Calculated properties

r2SCAN+rVV10 run on amorphous C54Si22N14O10 at 2.592 g/cm³ (remark: a learned potential made the glass; this method failed its lab check; its conductivities tend to be low) finished: k_AF (T = 100 K) = 0.422 W/(m·K), k_AF (T = 150 K) = 0.706 W/(m·K), k_AF (T = 200 K) = 0.942 W/(m·K), k_AF (T = 250 K) = 1.13 W/(m·K), k_AF (T = 400 K) = 1.47 W/(m·K), k_AF (T = 500 K) = 1.59 W/(m·K)
r2SCAN+rVV10 run on amorphous As24Se76 (remark: a learned potential made the glass; this method failed its lab check; its conductivities tend to be low) finished: k_AF (T = 100 K) = 0.130 W/(m·K), k_AF (T = 150 K) = 0.137 W/(m·K), k_AF (T = 200 K) = 0.140 W/(m·K), k_AF (T = 250 K) = 0.141 W/(m·K), k_AF (T = 400 K) = 0.143 W/(m·K), k_AF (T = 500 K) = 0.144 W/(m·K)
r2SCAN+rVV10 run on glassy 51HfO2–49TiO2 (mol%) (remark: a learned potential made the glass; this method failed its lab check; its conductivities tend to be low) finished: k_AF (T = 100 K) = 0.405 W/(m·K), k_AF (T = 150 K) = 0.586 W/(m·K), k_AF (T = 200 K) = 0.728 W/(m·K), k_AF (T = 250 K) = 0.833 W/(m·K), k_AF (T = 400 K) = 1.01 W/(m·K), k_AF (T = 500 K) = 1.06 W/(m·K)
r2SCAN+rVV10 run on amorphous Si69Zr16Al15 oxide (remark: a learned potential made the glass; this method failed its lab check; its conductivities tend to be low) finished: k_AF (T = 100 K) = 0.439 W/(m·K), k_AF (T = 150 K) = 0.604 W/(m·K), k_AF (T = 200 K) = 0.718 W/(m·K), k_AF (T = 250 K) = 0.800 W/(m·K), k_AF (T = 400 K) = 0.947 W/(m·K), k_AF (T = 500 K) = 1.00 W/(m·K)
r2SCAN+rVV10 run on amorphous Ge50In20Te30 (remark: a learned potential made the glass; this method failed its lab check; its conductivities tend to be low) finished: k_AF (T = 600 K) = 0.204 W/(m·K)
r2SCAN+rVV10 run on amorphous Si50Mg27Al23 oxide (remark: a learned potential made the glass; this method failed its lab check; its conductivities tend to be low) finished: k_AF (T = 600 K) = 1.27 W/(m·K)
r2SCAN+rVV10 run on amorphous Ge54Si26Ti20 oxide (remark: a learned potential made the glass; this method failed its lab check; its conductivities tend to be low) finished: k_AF (T = 100 K) = 0.403 W/(m·K), k_AF (T = 150 K) = 0.519 W/(m·K), k_AF (T = 200 K) = 0.591 W/(m·K), k_AF (T = 250 K) = 0.642 W/(m·K), k_AF (T = 400 K) = 0.731 W/(m·K), k_AF (T = 500 K) = 0.762 W/(m·K)
r2SCAN+rVV10 run on amorphous Ge23Sb20S38Te19 (remark: a learned potential made the glass; this method failed its lab check; its conductivities tend to be low) finished: k_AF (T = 100 K) = 0.144 W/(m·K), k_AF (T = 150 K) = 0.155 W/(m·K), k_AF (T = 200 K) = 0.160 W/(m·K), k_AF (T = 250 K) = 0.162 W/(m·K), k_AF (T = 400 K) = 0.165 W/(m·K), k_AF (T = 500 K) = 0.166 W/(m·K)
r2SCAN+rVV10 run on glassy 71.8HfO2–28.2Sc2O3 (mol%) (remark: a learned potential made the glass; this method failed its lab check; its conductivities tend to be low) finished: k_AF (T = 600 K) = 1.07 W/(m·K)
r2SCAN+rVV10 run on amorphous C72Si28 at 2.176 g/cm³ (remark: a learned potential made the glass; this method failed its lab check; its conductivities tend to be low) finished: k_AF (T = 600 K) = 1.25 W/(m·K)
r2SCAN+rVV10 run on glassy Al0.63Hf0.15Zr0.15Y0.07O0.825N0.55 (remark: a learned potential made the glass; this method failed its lab check; its conductivities tend to be low) finished: k_AF (T = 600 K) = 1.18 W/(m·K)
r2SCAN+rVV10 run on glassy 88.3SiO2–11.7Li2O (mol%) (remark: a learned potential made the glass; this method failed its lab check; its conductivities tend to be low) finished: k_AF (T = 600 K) = 1.16 W/(m·K)
r2SCAN+rVV10 run on glassy Si0.72Y0.28O0.572N0.858 (remark: a learned potential made the glass; this method failed its lab check; its conductivities tend to be low) finished: k_AF (T = 600 K) = 1.11 W/(m·K)
r2SCAN+rVV10 run on glassy 56.3SiO2–14.9Al2O3–28.7BaO (mol%) (remark: a learned potential made the glass; this method failed its lab check; its conductivities tend to be low) finished: k_AF (T = 600 K) = 0.788 W/(m·K)
r2SCAN+rVV10 run on glassy Al0.49Si0.32Hf0.19O1.276N0.319 (remark: a learned potential made the glass; this method failed its lab check; its conductivities tend to be low) finished: k_AF (T = 600 K) = 1.20 W/(m·K)
r2SCAN+rVV10 run on glassy Si58H17N15O10 (2.235 g/cm3) (remark: a learned potential made the glass; this method failed its lab check; its conductivities tend to be low) finished: k_AF (T = 600 K) = 0.695 W/(m·K)